Compound, Symmetry, Theory, Remark, Calculated band gap volume deformation potential [eV], Pressure coefficient of the energy gap (dE_g/dp) [meV per GPa], Calculated hydrostatic deformation potential of the lowest direct gap (dE_g^dir/dlnV) [eV]
ordered ZnSe0.5S0.5, "P3m1, trigonal", r2SCAN+rVV10, -, -3.92, 53.3, -3.92
LiSb3O8, "P2_1/c, monoclinic", r2SCAN meta-GGA, -, -7.40, 49.0, -7.40
NdVO4, "I4_1/amd, tetragonal", r2SCAN meta-GGA, 4f levels left out, -1.08, 8.6, -1.08
TeS2, "R-3m, rhombohedral", r2SCAN+D3, -, 0.82, -31.0, 3.35